| compound | symmetry | functional | remark | top zone-centre optical mode [1/cm] |
|---|---|---|---|---|
| Ta8Sn | I4/mmm | PET-MAD-S 1.6 (machine-learned potential) | without LO-TO splitting | 158 |
| La₂AsBi | No. 166 | PBEsol | without LO-TO splitting | 143 |
| Sr2MgZn | R3m | SevenNet-0 (machine-learned potential) | without LO-TO splitting | 237 |
| Hf₂ZnC | No. 166 | PBEsol | without LO-TO splitting | 591 |
| K₂SCl₄Br₂ | No. 87 | PBEsol | without LO-TO splitting | 346 |
| Ta2NbWC4 | P4mm | PBEsol | without LO-TO splitting | 692 |
| Cs2KI3 | P-3m1 | PBEsol | without LO-TO splitting | 109 |
| ZrIrCoZn | F-43m | MACE-MPA-0 (machine-learned potential) | without LO-TO splitting | 213 |